At the r²SCAN level, YBO3 (R-3c, rhombohedral) shows a vibrational free energy F_vib at T = 50 K of 93 meV atom⁻¹, a vibrational free energy F_vib at T = 100 K of 92 meV atom⁻¹, a vibrational free energy F_vib at T = 200 K of 84 meV atom⁻¹, a vibrational free energy F_vib at T = 298 K of 70 meV atom⁻¹, a vibrational free energy F_vib at T = 600 K of -6 meV atom⁻¹ and a vibrational free energy F_vib at T = 1000 K of -156 meV atom⁻¹.
At the r²SCAN level, Ba3In(BO3)3 (R-3, rhombohedral) shows a vibrational free energy F_vib at T = 50 K of 84 meV atom⁻¹, a vibrational free energy F_vib at T = 100 K of 82 meV atom⁻¹, a vibrational free energy F_vib at T = 200 K of 71 meV atom⁻¹, a vibrational free energy F_vib at T = 298 K of 53 meV atom⁻¹, a vibrational free energy F_vib at T = 600 K of -34 meV atom⁻¹ and a vibrational free energy F_vib at T = 1000 K of -201 meV atom⁻¹.
According to r²SCAN, Pt2Sn3 (P63/mmc) has a vibrational free energy F_vib at T = 50 K of 20 meV atom⁻¹, a vibrational free energy F_vib at T = 100 K of 14 meV atom⁻¹, a vibrational free energy F_vib at T = 200 K of -13 meV atom⁻¹, a vibrational free energy F_vib at T = 298 K of -52 meV atom⁻¹, a vibrational free energy F_vib at T = 600 K of -215 meV atom⁻¹ and a vibrational free energy F_vib at T = 1000 K of -491 meV atom⁻¹.
According to r²SCAN+U, MgNiGe2O6 (C2/c, monoclinic) has a vibrational free energy F_vib at T = 50 K of 75 meV atom⁻¹, a vibrational free energy F_vib at T = 100 K of 73 meV atom⁻¹, a vibrational free energy F_vib at T = 200 K of 66 meV atom⁻¹, a vibrational free energy F_vib at T = 298 K of 51 meV atom⁻¹, a vibrational free energy F_vib at T = 600 K of -28 meV atom⁻¹ and a vibrational free energy F_vib at T = 1000 K of -187 meV atom⁻¹.
At the r²SCAN+U level, LaCo3O6 (C2/m, monoclinic) shows a vibrational free energy F_vib at T = 50 K of 78 meV atom⁻¹, a vibrational free energy F_vib at T = 100 K of 77 meV atom⁻¹, a vibrational free energy F_vib at T = 200 K of 71 meV atom⁻¹, a vibrational free energy F_vib at T = 298 K of 59 meV atom⁻¹, a vibrational free energy F_vib at T = 600 K of -12 meV atom⁻¹ and a vibrational free energy F_vib at T = 1000 K of -160 meV atom⁻¹.
According to r²SCAN+rVV10, LaAgSnSe3 (P21/m, monoclinic) has a vibrational free energy F_vib at T = 50 K of 18 meV atom⁻¹, a vibrational free energy F_vib at T = 100 K of 11 meV atom⁻¹, a vibrational free energy F_vib at T = 200 K of -18 meV atom⁻¹, a vibrational free energy F_vib at T = 298 K of -59 meV atom⁻¹, a vibrational free energy F_vib at T = 600 K of -229 meV atom⁻¹ and a vibrational free energy F_vib at T = 1000 K of -514 meV atom⁻¹.
At the r²SCAN level, SrMn2S4 (Fdd2, orthorhombic) shows a vibrational free energy F_vib at T = 50 K of 37 meV atom⁻¹, a vibrational free energy F_vib at T = 100 K of 34 meV atom⁻¹, a vibrational free energy F_vib at T = 200 K of 17 meV atom⁻¹, a vibrational free energy F_vib at T = 298 K of -10 meV atom⁻¹, a vibrational free energy F_vib at T = 600 K of -134 meV atom⁻¹ and a vibrational free energy F_vib at T = 1000 K of -357 meV atom⁻¹.
At the r²SCAN+rVV10 level, InOBr (Pmmn) shows a vibrational free energy F_vib at T = 50 K of 42 meV atom⁻¹, a vibrational free energy F_vib at T = 100 K of 38 meV atom⁻¹, a vibrational free energy F_vib at T = 200 K of 20 meV atom⁻¹, a vibrational free energy F_vib at T = 298 K of -7 meV atom⁻¹, a vibrational free energy F_vib at T = 600 K of -132 meV atom⁻¹ and a vibrational free energy F_vib at T = 1000 K of -355 meV atom⁻¹.